{"formula": "MgCoO2", "sg": "R-3m", "case": "Bi substituting for Co, 25% Bi", "xc": "PBE", "density of states within about 0.4 eV of the Fermi energy [states/eV per atom]": 0.323, "spin polarization near E_F [%]": -99.98, "total spin moment per cell [μB]": 8, "largest single-site spin moment (m_max) [μB]": 2.339}
{"formula": "Co5Cu", "sg": "Cm, no. 8", "xc": "PBE", "density of states within about 0.4 eV of the Fermi energy [states/eV per atom]": 1.017, "spin polarization near E_F [%]": -66.17, "largest single-site spin moment (m_max) [μB]": 1.642}
{"formula": "SnTe2", "sg": "I41/amd, no. 141", "case": "point defect V_Sn⁰, supercell size: 24 atoms", "xc": "r²SCAN", "density of states within about 0.4 eV of the Fermi energy [states/eV per atom]": 0.452}
{"formula": "Hf3Zr3SiC2N3", "sg": "Cm", "xc": "r²SCAN", "density of states within about 0.4 eV of the Fermi energy [states/eV per atom]": 0.258}